Simulation summary

La$_{5}$Ga$_{2}$ in No. 15, In$_\text{Ga}$, substitution level 1/8; DFT-PBEsol; substitutional energy: 0.14 eV